Simulation summary

In2Sn5 (space group R-3m) by r2SCAN => electronic density of states at the Fermi level N(EF) 0.52 per eV per atom